First-principles data

Task: estimate the PET-MAD-S 1.6+D3(BJ) (machine-learned potential) result for Mo4S5Se3 in No. 156 ((0001) in-plane biaxial strain of +1%).
Answer: energy difference ΔE with respect to the unstrained lattice 2.774 meV atom⁻¹ and half-trace of the in-plane stress tensor (compression negative) 2.276 GPa

Q: What does optB88-vdW give for Ta2NbMoC4 in No. 8 ((001)-plane biaxial strain: +2.4%, cell clamped out of plane)?
A: The DOS within ~0.2 eV of EF is 0.314 states/eV per atom.